First-principles data

formula & case & theory & remark & result \\
\hline
Al(N(CH$_3$)$_2$)F* → Al(N(CH$_3$)$_2$)* + F* on Al-terminated Al$_3$Ta(110) & - & harmonic transition-state theory on RPBE//rev-vdW-DF2 & - & log10 of the forward rate constant in s⁻¹ (200 °C) 3.0; log10 of the forward rate constant in s⁻¹ (300 °C) 4.6; log10 of the forward rate constant in s⁻¹ (400 °C) 5.8; log10 of the backward rate constant in s⁻¹ (300 °C, per site at unit coverages) 12.3 \\
AlF_ads + H_ads → Al_ads + HF_ads on the (211) surface of rhodium & - & harmonic transition-state theory on RPBE//rev-vdW-DF2 & - & log10 of the forward rate constant in s⁻¹ (200 °C, per site at unit coverages) -7.2; log10 of the forward rate constant in s⁻¹ (300 °C, per site at unit coverages) -3.6; log10 of the forward rate constant in s⁻¹ (400 °C, per site at unit coverages) -1.0; log10 of the backward rate constant in s⁻¹ (300 °C, per site at unit coverages) 12.7 \\
the reaction Ta((CH3)3CN)(N(CH3)2)3(NH3)* → Ta((CH3)3CN)(N(CH3)2)3* + NH3* on N-terminated ε-TaN(10-11) & - & harmonic transition-state theory on RPBE//rev-vdW-DF2 & - & log10 of the forward rate constant in s⁻¹ (200 °C) 11.2; log10 of the forward rate constant in s⁻¹ (300 °C) 11.6; log10 of the forward rate constant in s⁻¹ (400 °C) 11.9; log10 of the backward rate constant in s⁻¹ (300 °C, per site at unit coverages) -4.6 \\
Ni(acac)2(ad) → Ni(acac)(ad) + acac(ad) on the (111) face of nickel & acac: acetylacetonate & harmonic transition-state theory on optB88-vdW//rev-vdW-DF2 & the same calculation in rev-vdW-DF2 missed its lab check on barriers; close to its periodic image, so may depend on the cell's size; no saddle, and the path may rise further & log10 of the forward rate constant in s⁻¹ (200 °C) 8.3; log10 of the forward rate constant in s⁻¹ (300 °C) 9.3; log10 of the forward rate constant in s⁻¹ (400 °C) 10.0; log10 of the backward rate constant in s⁻¹ (300 °C, per site at unit coverages) 10.0; log10 of the reaction probability per collision from the gas (300 °C) 0.0 \\
MoCl* + H* → Mo* + HCl* on Mo(111) & - & harmonic transition-state theory on r2SCAN+rVV10//rev-vdW-DF2 & the same calculation in rev-vdW-DF2 missed its lab check on barriers; freeing the products takes more than this barrier; the saddle is mainly another motion than the bond's breaking; a reactant or product has no intact minimum & log10 of the forward rate constant in s⁻¹ (200 °C, per site at unit coverages) -16.1; log10 of the forward rate constant in s⁻¹ (300 °C, per site at unit coverages) -10.8; log10 of the forward rate constant in s⁻¹ (400 °C, per site at unit coverages) -7.0 \\
the reaction Mo(OH)Cl4* + H* → MoCl4* + H2O* on Si-terminated tetragonal MoSi2(112) & - & harmonic transition-state theory on RPBE//rev-vdW-DF2 & the surface itself rearranges; the saddle is only one stage's, and another may be higher; DFT didn't follow the whole path & log10 of the forward rate constant in s⁻¹ (200 °C, per site at unit coverages) -3.6; log10 of the forward rate constant in s⁻¹ (300 °C, per site at unit coverages) -0.7; log10 of the forward rate constant in s⁻¹ (400 °C, per site at unit coverages) 1.4; log10 of the backward rate constant in s⁻¹ (300 °C, per site at unit coverages) 6.7 \\
the reaction H2* → 2 H* on Ru(0001) precovered with 9.8 CO per nm² & 1.02 nm² cell & harmonic transition-state theory on rev-vdW-DF2 & this method missed its lab check on clean surfaces' barriers & log10 of the forward rate constant in s⁻¹ (200 °C) 12.7; log10 of the forward rate constant in s⁻¹ (300 °C) 12.7; log10 of the forward rate constant in s⁻¹ (400 °C) 12.8; log10 of the backward rate constant in s⁻¹ (300 °C, per site at unit coverages) 7.4; log10 of the reaction probability per collision from the gas (300 °C, if the layer doesn't block it) 0.0 \\
surface reaction Al(N(CH$_3$)$_2$)3(ads) + IrF$_6$(ads) → Al(N(CH$_3$)$_2$)3F(ads) + IrF$_5$(ads) on Al/Ir-terminated IrAl(110) & - & harmonic transition-state theory on optB88-vdW//rev-vdW-DF2 & the same calculation in rev-vdW-DF2 missed its lab check on barriers; the surface itself rearranges; only an estimate, as no saddle converged & log10 of the forward rate constant in s⁻¹ (200 °C, per site at unit coverages) 12.1; log10 of the forward rate constant in s⁻¹ (300 °C, per site at unit coverages) 12.0; log10 of the forward rate constant in s⁻¹ (400 °C, per site at unit coverages) 12.0 \\
reaction Ti(N(CH3)2)3(Cp)* → Ti(CH3NCH2)(N(CH3)2)2(Cp)* + H* on Si-terminated TiSi(210) (axes b < c < a) & - & harmonic transition-state theory on optB88-vdW//rev-vdW-DF2 & the same calculation in rev-vdW-DF2 missed its lab check on barriers & log10 of the forward rate constant in s⁻¹ (200 °C) 4.4; log10 of the forward rate constant in s⁻¹ (300 °C) 5.8; log10 of the forward rate constant in s⁻¹ (400 °C) 6.8; log10 of the backward rate constant in s⁻¹ (300 °C, per site at unit coverages) 8.9; log10 of the reaction probability per collision from the gas (300 °C) -2.3 \\
dissociation of adsorbed CH$_2$OH into CHOH* and H* on Al-terminated RuAl(100) & - & harmonic transition-state theory on r2SCAN+rVV10//rev-vdW-DF2 & the same calculation in rev-vdW-DF2 missed its lab check on barriers & log10 of the forward rate constant in s⁻¹ (200 °C) -6.3; log10 of the forward rate constant in s⁻¹ (300 °C) -2.9; log10 of the forward rate constant in s⁻¹ (400 °C) -0.5; log10 of the backward rate constant in s⁻¹ (300 °C, per site at unit coverages) 6.6 \\
Al(CH$_3$CH(CH$_2$)CH$_3$)Br$_2$* → Al(CH$_3$CH(CH$_2$)CH$_3$)Br* + Br* on the Al-terminated Al$_3$Ti(110) surface & - & harmonic transition-state theory on optB88-vdW//rev-vdW-DF2 & the same calculation in rev-vdW-DF2 missed its lab check on barriers & log10 of the forward rate constant in s⁻¹ (200 °C) 11.5; log10 of the forward rate constant in s⁻¹ (300 °C) 11.7; log10 of the forward rate constant in s⁻¹ (400 °C) 11.8; log10 of the backward rate constant in s⁻¹ (300 °C, per site at unit coverages) 12.3; log10 of the reaction probability per collision from the gas (300 °C) 0.0 \\
formation of TiF$_2$* and an adsorbed fluorine atom from TiF$_3$* on silicon-terminated C49-type TiSi$_2$(021) (Miller indices for a < c < b) & - & harmonic transition-state theory on optB88-vdW//rev-vdW-DF2 & the same calculation in rev-vdW-DF2 missed its lab check on barriers; the surface itself rearranges & log10 of the forward rate constant in s⁻¹ (200 °C) 5.2; log10 of the forward rate constant in s⁻¹ (300 °C) 6.6; log10 of the forward rate constant in s⁻¹ (400 °C) 7.5; log10 of the backward rate constant in s⁻¹ (300 °C, per site at unit coverages) 8.6 \\
the reaction IrCl* → Ir* + Cl* on Ir(111) precovered with 16.5 Si per nm² & 1.03 nm² cell & harmonic transition-state theory on r2SCAN+rVV10//rev-vdW-DF2 & the same calculation in rev-vdW-DF2 missed its lab check on clean surfaces' barriers; the surface itself rearranges; the layer rearranges into a lower form than its reference; an adsorbed state may be short-lived; the layer has a lower arrangement that the search missed; the saddle has no imaginary mode on a rigid slab; counts from the reactant's rearranged layer; the top may be too high, as its layer is in a higher form than the reactant's; the layer is metastable & log10 of the forward rate constant in s⁻¹ (200 °C) 5.2; log10 of the forward rate constant in s⁻¹ (300 °C) 6.5; log10 of the forward rate constant in s⁻¹ (400 °C) 7.4 \\
dissociation of adsorbed CO$_2$ into CO* and O* on Si-terminated NbSi$_2$(10$\bar{1}$2) & - & harmonic transition-state theory on optB88-vdW//rev-vdW-DF2 & the same calculation in rev-vdW-DF2 missed its lab check on barriers; the surface itself rearranges & log10 of the forward rate constant in s⁻¹ (200 °C) 10.8; log10 of the forward rate constant in s⁻¹ (300 °C) 11.1; log10 of the forward rate constant in s⁻¹ (400 °C) 11.4; log10 of the backward rate constant in s⁻¹ (300 °C, per site at unit coverages) -3.3 \\
reaction AlCpCl* → Al(Cp)* + Cl* on Al/Co-terminated CoAl(110) & - & harmonic transition-state theory on rev-vdW-DF2 & this method missed its lab check on barriers & log10 of the forward rate constant in s⁻¹ (200 °C) 3.5; log10 of the forward rate constant in s⁻¹ (300 °C) 5.0; log10 of the forward rate constant in s⁻¹ (400 °C) 6.1; log10 of the backward rate constant in s⁻¹ (300 °C, per site at unit coverages) 7.1 \\
SiH$_2$OC(CH$_3$)(CHC(CH$_3$)(O))_ads → acac_ads + SiH$_2$_ads on PtSi(011) (Si termination, b < a < c) & acac: acetylacetonate & harmonic transition-state theory on RPBE//rev-vdW-DF2 & a much lower path may exist & log10 of the forward rate constant in s⁻¹ (200 °C) 3.7; log10 of the forward rate constant in s⁻¹ (300 °C) 5.6; log10 of the forward rate constant in s⁻¹ (400 °C) 7.0; log10 of the backward rate constant in s⁻¹ (300 °C, per site at unit coverages) 4.7 \\
Rh(C$_2$H$_5$)F* → Rh(C$_2$H$_5$)* + F* on Al/Rh-terminated RhAl(110) & - & harmonic transition-state theory on optB88-vdW//rev-vdW-DF2 & the same calculation in rev-vdW-DF2 missed its lab check on barriers & log10 of the forward rate constant in s⁻¹ (200 °C) 10.7; log10 of the forward rate constant in s⁻¹ (300 °C) 11.0; log10 of the forward rate constant in s⁻¹ (400 °C) 11.2; log10 of the backward rate constant in s⁻¹ (300 °C, per site at unit coverages) 7.4 \\
Cu(C$_2$H$_5$)(ads) → Cu(ads) + C$_2$H$_5$(ads) on Cu(111) & - & harmonic transition-state theory on optB88-vdW//rev-vdW-DF2 & the same calculation in rev-vdW-DF2 missed its lab check on barriers & log10 of the forward rate constant in s⁻¹ (200 °C) 6.6; log10 of the forward rate constant in s⁻¹ (300 °C) 7.6; log10 of the forward rate constant in s⁻¹ (400 °C) 8.2; log10 of the backward rate constant in s⁻¹ (300 °C, per site at unit coverages) 11.0 \\
HN(CH$_3$)$_2$* → N(CH$_3$)$_2$* + H* on Al/Sc-terminated Al$_3$Sc(111) & - & harmonic transition-state theory on RPBE//rev-vdW-DF2 & - & log10 of the forward rate constant in s⁻¹ (200 °C) 3.2; log10 of the forward rate constant in s⁻¹ (300 °C) 5.0; log10 of the forward rate constant in s⁻¹ (400 °C) 6.3; log10 of the backward rate constant in s⁻¹ (300 °C, per site at unit coverages) 5.6; log10 of the reaction probability per collision from the gas (300 °C) -8.0 \\
reaction Ru(acac)(CO)2* → Ru(acac)(CO)* + CO* on Ru/Si-terminated CsCl-type RuSi(110) & acac: acetylacetonate & harmonic transition-state theory on rev-vdW-DF2 & this method missed its lab check on barriers & log10 of the forward rate constant in s⁻¹ (200 °C) 7.8; log10 of the forward rate constant in s⁻¹ (300 °C) 8.9; log10 of the forward rate constant in s⁻¹ (400 °C) 9.6; log10 of the backward rate constant in s⁻¹ (300 °C, per site at unit coverages) 7.4 \\
Ti(NH$_3$)Cl* → Ti(NH$_2$)Cl* + H* on N/Ti-terminated TiN(100) & - & harmonic transition-state theory on optB88-vdW//rev-vdW-DF2 & the same calculation in rev-vdW-DF2 missed its lab check on barriers & log10 of the forward rate constant in s⁻¹ (200 °C) 8.5; log10 of the forward rate constant in s⁻¹ (300 °C) 9.1; log10 of the forward rate constant in s⁻¹ (400 °C) 9.5; log10 of the backward rate constant in s⁻¹ (300 °C, per site at unit coverages) 0.4 \\
the reaction Co(cyclo[CCHCHCHCH])* → Co* + cyclo[CCHCHCHCH]* on Co(0001) & - & harmonic transition-state theory on optB88-vdW//rev-vdW-DF2 & the same calculation in rev-vdW-DF2 missed its lab check on barriers; the saddle has no imaginary mode on a rigid slab & log10 of the forward rate constant in s⁻¹ (200 °C) 4.9; log10 of the forward rate constant in s⁻¹ (300 °C) 6.3; log10 of the forward rate constant in s⁻¹ (400 °C) 7.2; log10 of the backward rate constant in s⁻¹ (300 °C, per site at unit coverages) 11.2 \\
reaction NiCp(NO)* → Ni(Cp)* + NO* on Ni-terminated δ-Ni2Si(100) (axes b < a < c) & - & harmonic transition-state theory on RPBE//rev-vdW-DF2 & - & log10 of the forward rate constant in s⁻¹ (200 °C) 9.4; log10 of the forward rate constant in s⁻¹ (300 °C) 10.2; log10 of the forward rate constant in s⁻¹ (400 °C) 10.8; log10 of the backward rate constant in s⁻¹ (300 °C, per site at unit coverages) 7.7; log10 of the reaction probability per collision from the gas (300 °C) 0.0 \\
transfer of one hydrogen atom from adsorbed MoO(NH)Cl to the Mo/N-terminated β-Mo$_2$N(001) surface to leave adsorbed MoONCl & - & harmonic transition-state theory on RPBE//rev-vdW-DF2 & - & log10 of the forward rate constant in s⁻¹ (200 °C) 4.3; log10 of the forward rate constant in s⁻¹ (300 °C) 5.9; log10 of the forward rate constant in s⁻¹ (400 °C) 7.0; log10 of the backward rate constant in s⁻¹ (300 °C, per site at unit coverages) 2.0 \\
the reaction SiBrCl* → SiCl* + Br* on Si-terminated TaSi2(10-12) & - & harmonic transition-state theory on RPBE//rev-vdW-DF2 & - & log10 of the forward rate constant in s⁻¹ (200 °C) 9.2; log10 of the forward rate constant in s⁻¹ (300 °C) 9.8; log10 of the forward rate constant in s⁻¹ (400 °C) 10.2; log10 of the backward rate constant in s⁻¹ (300 °C, per site at unit coverages) 4.5 \\
the reaction CH2C(CH)N* → CH2CCH* + N* on Al-terminated θ-CuAl2(001) & - & harmonic transition-state theory on rev-vdW-DF2 & this method missed its lab check on barriers; the surface itself rearranges & log10 of the forward rate constant in s⁻¹ (200 °C) -0.3; log10 of the forward rate constant in s⁻¹ (300 °C) 2.2; log10 of the forward rate constant in s⁻¹ (400 °C) 3.9 \\
CH$_3$C(CH)CH(ads) → CH$_3$CCH(ads) + CH(ads) on W(110) & - & harmonic transition-state theory on r2SCAN+rVV10//rev-vdW-DF2 & the same calculation in rev-vdW-DF2 missed its lab check on barriers & log10 of the forward rate constant in s⁻¹ (200 °C) 12.4; log10 of the forward rate constant in s⁻¹ (300 °C) 12.5; log10 of the forward rate constant in s⁻¹ (400 °C) 12.6; log10 of the backward rate constant in s⁻¹ (300 °C, per site at unit coverages) -4.4 \\
Al–amidinate cleavage on Al/Ni-terminated NiAl(110) (Al(CH$_3$CH(CH$_2$)CH$_3$)2(Me-amd)* → Al(CH$_3$CH(CH$_2$)CH$_3$)2* + Me-amd*) & Me-amd: N,N'-dimethylacetamidinate & harmonic transition-state theory on rev-vdW-DF2 & this method missed its lab check on barriers & log10 of the forward rate constant in s⁻¹ (200 °C) 11.0; log10 of the forward rate constant in s⁻¹ (300 °C) 11.3; log10 of the forward rate constant in s⁻¹ (400 °C) 11.6; log10 of the backward rate constant in s⁻¹ (300 °C, per site at unit coverages) 8.4; log10 of the reaction probability per collision from the gas (300 °C) 0.0 \\
reaction AlF* + H* → Al* + HF* on Al-terminated γ-TiAl(110) & - & harmonic transition-state theory on RPBE//rev-vdW-DF2 & the saddle has no imaginary mode on a rigid slab & log10 of the forward rate constant in s⁻¹ (200 °C, per site at unit coverages) -14.7; log10 of the forward rate constant in s⁻¹ (300 °C, per site at unit coverages) -9.7; log10 of the forward rate constant in s⁻¹ (400 °C, per site at unit coverages) -6.2; log10 of the backward rate constant in s⁻¹ (300 °C, per site at unit coverages) 10.0 \\
PO(a) → O(a) + P(a) dissociation step on the Co/Si-terminated CoSi(100) facet & - & harmonic transition-state theory on r2SCAN+rVV10//rev-vdW-DF2 & the same calculation in rev-vdW-DF2 missed its lab check on barriers; the energy of spin polarization is rev-vdW-DF2's; the slab's lower magnetic state isn't used & log10 of the forward rate constant in s⁻¹ (200 °C) 9.8; log10 of the forward rate constant in s⁻¹ (300 °C) 10.4; log10 of the forward rate constant in s⁻¹ (400 °C) 10.8; log10 of the backward rate constant in s⁻¹ (300 °C, per site at unit coverages) 8.4 \\
decomposition of Ir(CH$_2$CCH$_2$)* to Ir* + CH$_2$CCH$_2$* over silicon-terminated IrSi(011) (indexed with b < a < c) & - & harmonic transition-state theory on optB88-vdW//rev-vdW-DF2 & the same calculation in rev-vdW-DF2 missed its lab check on barriers; DFT didn't follow the whole path & log10 of the forward rate constant in s⁻¹ (200 °C) 1.3; log10 of the forward rate constant in s⁻¹ (300 °C) 3.3; log10 of the forward rate constant in s⁻¹ (400 °C) 4.7; log10 of the backward rate constant in s⁻¹ (300 °C, per site at unit coverages) 8.9 \\
reaction MeCpH* → (MeCp)* + H* on Sc/Si-terminated ScSi(010) (axes c < a < b) & MeCpH: 1-methylcyclopentadiene & harmonic transition-state theory on RPBE//rev-vdW-DF2 & - & log10 of the forward rate constant in s⁻¹ (200 °C) 11.3; log10 of the forward rate constant in s⁻¹ (300 °C) 11.7; log10 of the forward rate constant in s⁻¹ (400 °C) 11.9; log10 of the backward rate constant in s⁻¹ (300 °C, per site at unit coverages) 0.8; log10 of the reaction probability per collision from the gas (300 °C) -4.4 \\